Computed values

## CrOF (space group Pmmn)
r2SCAN+U+rVV10 results
E_exf per unit area: 26.7 meV/Å^2
per-atom exfoliation energy: 52 meV atom⁻¹
single-layer ionization energy (IE): 7.39 eV
monolayer EA: 4.92 eV
single-layer total magnetization: 3 μB per formula unit

## monoclinic C14H16N2O6Zn (space group P2_1/c)
r2SCAN+rVV10 results
E_exf per unit area: 21.9 meV/Å^2
per-atom exfoliation energy: 35 meV atom⁻¹
exfoliation energy E_exf with the layer frozen at its bulk geometry: 30.3 meV/Å^2
single-layer ionization energy (IE): 5.42 eV
monolayer EA: 1.81 eV

## monoclinic LaPSe4 (space group P2_1/m)
r2SCAN+rVV10 results
E_exf per unit area: 14.6 meV/Å^2
per-atom exfoliation energy: 57 meV atom⁻¹
single-layer ionization energy (IE): 6.29 eV
monolayer EA: 4.42 eV
layer thickness between outermost atomic planes: 5.82 Å

## monoclinic Ba4RhSe (space group C2/m)
r2SCAN+rVV10 results
E_exf per unit area: 38.0 meV/Å^2
per-atom exfoliation energy: 235 meV atom⁻¹
exfoliation energy relative to a lower-energy bulk stacking: 39.3 meV/Å^2
monolayer DOS at E_F: 0.74 per eV per atom
monolayer work function: 2.65 eV

## orthorhombic NbPdTe5 (space group Pnma)
r2SCAN+rVV10 results
E_exf per unit area: 21.2 meV/Å^2
per-atom exfoliation energy: 89 meV atom⁻¹
monolayer DOS at E_F: 0.20 per eV per atom
monolayer work function: 4.85 eV
layer thickness between outermost atomic planes: 4.43 Å

## monoclinic CuNb4Te2Se6 (space group C2/m)
r2SCAN+rVV10 results
E_exf per unit area: 21.7 meV/Å^2
per-atom exfoliation energy: 36 meV atom⁻¹
exfoliation energy relative to a lower-energy bulk stacking: 24.2 meV/Å^2
monolayer DOS at E_F: 0.43 per eV per atom
monolayer work function: 5.35 eV

## rhombohedral Sn3TeS8 (space group R-3m)
r2SCAN+rVV10 results
E_exf per unit area: 15.9 meV/Å^2
per-atom exfoliation energy: 63 meV atom⁻¹
exfoliation energy relative to a lower-energy bulk stacking: 16.3 meV/Å^2

## ZnGeF4 (space group C2/c)
r2SCAN+rVV10 results
E_exf per unit area: 11.7 meV/Å^2
per-atom exfoliation energy: 23 meV atom⁻¹
exfoliation energy relative to a lower-energy bulk stacking: 14.1 meV/Å^2
single-layer ionization energy (IE): 6.80 eV
monolayer EA: 2.66 eV

## orthorhombic Cr2MoO8 (space group Cmm2)
r2SCAN+U+rVV10 results
E_exf per unit area: 18.7 meV/Å^2
per-atom exfoliation energy: 57 meV atom⁻¹
exfoliation energy E_exf with the layer frozen at its bulk geometry: 26.6 meV/Å^2
vacuum level difference between the two sides of the monolayer: 1.02 eV
layer thickness between outermost atomic planes: 2.72 Å

## Mg7Bi3N2 (space group Cmmm)
r2SCAN+rVV10 results
E_exf per unit area: 22.8 meV/Å^2
per-atom exfoliation energy: 35 meV atom⁻¹
exfoliation energy relative to a lower-energy bulk stacking: 51.4 meV/Å^2
monolayer DOS at E_F: 0.22 per eV per atom
monolayer work function: 4.81 eV

## Sr(H2PO2)2 (space group C2/c)
r2SCAN+rVV10 results
E_exf per unit area: 11.7 meV/Å^2
per-atom exfoliation energy: 18 meV atom⁻¹
single-layer ionization energy (IE): 6.47 eV
monolayer EA: 0.49 eV

## monoclinic YCI (space group C2/m)
r2SCAN+rVV10 results
E_exf per unit area: 15.3 meV/Å^2
per-atom exfoliation energy: 36 meV atom⁻¹
monolayer DOS at E_F: 0.34 per eV per atom
monolayer work function: 4.42 eV
layer thickness between outermost atomic planes: 6.95 Å

## orthorhombic PdGeTe4 (space group Cmc2_1)
r2SCAN+rVV10 results
E_exf per unit area: 24.1 meV/Å^2
per-atom exfoliation energy: 87 meV atom⁻¹
monolayer DOS at E_F: 0.38 per eV per atom
monolayer work function: 4.40 eV
layer thickness between outermost atomic planes: 6.04 Å

## rhombohedral La4S3 (space group R-3m)
r2SCAN+rVV10 results
E_exf per unit area: 89.9 meV/Å^2
per-atom exfoliation energy: 188 meV atom⁻¹
exfoliation energy relative to a lower-energy bulk stacking: 96.3 meV/Å^2
monolayer DOS at E_F: 0.44 per eV per atom
monolayer work function: 3.23 eV

## monoclinic SbTe5 (space group P2/m)
r2SCAN+rVV10 results
E_exf per unit area: 21.3 meV/Å^2
per-atom exfoliation energy: 112 meV atom⁻¹
exfoliation energy E_exf with the layer frozen at its bulk geometry: 30.0 meV/Å^2
monolayer DOS at E_F: 0.35 per eV per atom
monolayer work function: 5.05 eV

## TaTe2 (space group Pnma)
r2SCAN+rVV10 results
E_exf per unit area: 32.2 meV/Å^2
per-atom exfoliation energy: 128 meV atom⁻¹
monolayer DOS at E_F: 0.56 per eV per atom
monolayer work function: 5.01 eV
layer thickness between outermost atomic planes: 4.08 Å

## monoclinic silicon disulfide (space group P2_1/c)
r2SCAN+rVV10 results
E_exf per unit area: 10.5 meV/Å^2
per-atom exfoliation energy: 44 meV atom⁻¹
single-layer ionization energy (IE): 6.72 eV
monolayer EA: 3.13 eV
layer thickness between outermost atomic planes: 3.71 Å

## trigonal FePd2O6 (space group P-31m)
r2SCAN+rVV10 results
E_exf per unit area: 23.8 meV/Å^2
per-atom exfoliation energy: 62 meV atom⁻¹
exfoliation energy relative to a lower-energy bulk stacking: 24.8 meV/Å^2
single-layer ionization energy (IE): 7.54 eV

## monoclinic MnMoSe4 (space group Cm)
r2SCAN+rVV10 results
E_exf per unit area: 22.1 meV/Å^2
per-atom exfoliation energy: 75 meV atom⁻¹
single-layer ionization energy (IE): 5.31 eV
monolayer EA: 5.02 eV

## BiInS3 (space group Ama2)
r2SCAN+rVV10 results
E_exf per unit area: 14.9 meV/Å^2
per-atom exfoliation energy: 39 meV atom⁻¹
exfoliation energy relative to a lower-energy bulk stacking: 16.9 meV/Å^2

## ZrSn2F8 (space group C2/m)
r2SCAN+rVV10 results
E_exf per unit area: 12.5 meV/Å^2
per-atom exfoliation energy: 40 meV atom⁻¹
single-layer ionization energy (IE): 6.70 eV

## CrP2S6 (space group R3)
r2SCAN+rVV10 results
E_exf per unit area: 17.3 meV/Å^2
per-atom exfoliation energy: 57 meV atom⁻¹
exfoliation energy relative to a lower-energy bulk stacking: 17.9 meV/Å^2
monolayer work function: 6.54 eV

## trigonal Hf2TeSe3 (space group P-3m1)
r2SCAN+rVV10 results
E_exf per unit area: 18.2 meV/Å^2
per-atom exfoliation energy: 76 meV atom⁻¹
single-layer ionization energy (IE): 5.43 eV
monolayer EA: 5.05 eV

## monoclinic Co2MnSe6 (space group C2/m)
r2SCAN+rVV10 results
E_exf per unit area: 23.9 meV/Å^2
per-atom exfoliation energy: 80 meV atom⁻¹
exfoliation energy relative to a lower-energy bulk stacking: 25.2 meV/Å^2
monolayer DOS at E_F: 0.31 per eV per atom
monolayer work function: 5.64 eV

## trigonal Ba2Au (space group P-3m1)
r2SCAN+rVV10 results
E_exf per unit area: 28.5 meV/Å^2
per-atom exfoliation energy: 183 meV atom⁻¹
monolayer DOS at E_F: 0.52 per eV per atom
monolayer work function: 2.65 eV
layer thickness between outermost atomic planes: 3.41 Å

## FeMoTe2 (space group P3m1)
r2SCAN+rVV10 results
E_exf per unit area: 24.0 meV/Å^2
per-atom exfoliation energy: 80 meV atom⁻¹
vacuum level difference between the two sides of the monolayer: 0.10 eV

## Pd(SO4)2·2H2O (space group P21/c)
r2SCAN+rVV10 results
E_exf per unit area: 29.3 meV/Å^2
per-atom exfoliation energy: 44 meV atom⁻¹
exfoliation energy E_exf with the layer frozen at its bulk geometry: 44.1 meV/Å^2
single-layer ionization energy (IE): 8.55 eV

## monoclinic GeSi2As3 (space group C2/m)
r2SCAN+rVV10 results
E_exf per unit area: 17.2 meV/Å^2
per-atom exfoliation energy: 57 meV atom⁻¹
single-layer ionization energy (IE): 5.67 eV
monolayer EA: 3.74 eV

## monoclinic TlRhF6 (space group C2/m)
r2SCAN+rVV10 results
E_exf per unit area: 22.1 meV/Å^2
per-atom exfoliation energy: 74 meV atom⁻¹
single-layer ionization energy (IE): 7.43 eV

## orthorhombic tin selenide (space group Cmcm)
r2SCAN+rVV10 results
E_exf per unit area: 31.2 meV/Å^2
per-atom exfoliation energy: 140 meV atom⁻¹
single-layer ionization energy (IE): 4.48 eV
monolayer EA: 3.26 eV

## monoclinic LiInP2Se6 (space group C2)
r2SCAN+rVV10 results
E_exf per unit area: 15.5 meV/Å^2
per-atom exfoliation energy: 55 meV atom⁻¹
exfoliation energy relative to a lower-energy bulk stacking: 15.9 meV/Å^2
single-layer ionization energy (IE): 6.03 eV

## In3TeBr7 (space group Cm)
r2SCAN+rVV10 results
E_exf per unit area: 11.8 meV/Å^2
per-atom exfoliation energy: 58 meV atom⁻¹
vacuum level difference between the two sides of the monolayer: 0.18 eV
layer thickness between outermost atomic planes: 3.42 Å